Computed values

1. HgBeTe2 [Pmc21]: r²SCAN+rVV10 square root of the a-axis mean-square displacement of Te at 298 K 0.114 angstrom, rms displacement of Te along the b axis at 298 K 0.114 angstrom, 298 K rms displacement ⟨u_c²⟩^(1/2) of tellurium atoms 0.106 angstrom